Simulation summary

DFT-HSE06 predicts that ScY3O6 (space group #148) (+2% strain along the [11-20] axis, no transverse cell relaxation) has a calculated smallest direct gap of 6.102 eV.